DFT results

Within OFR2, monoclinic CaMg4NbO6 in C2/m is found to have a density of electronic states g(E) within roughly 0.4 eV on either side of the Fermi level of 0.420 states/eV per atom.

Within r2SCAN meta-GGA, the Sn_Hf defect in rhombohedral Ti3Hf2C2N3 in R-3m (1 out of 8) is found to have a density of electronic states g(E) within roughly 0.4 eV on either side of the Fermi level of 0.330 states/eV per atom.

NbPtGe in Pnma was studied in HSE06 hybrid DFT, where its density of electronic states g(E) within roughly 0.4 eV on either side of the Fermi level equals 0.435 states/eV per atom.

The Au_Sb defect in rhombohedral Sb in R-3m (Au doping level: 1.85%) was studied in optB88-vdW, where its density of electronic states g(E) within roughly 0.4 eV on either side of the Fermi level equals 0.252 states/eV per atom.